DFT-r2SCAN run on hexagonal Al₅Nb (P6₃22, No. 182) finished: K0 = 116 GPa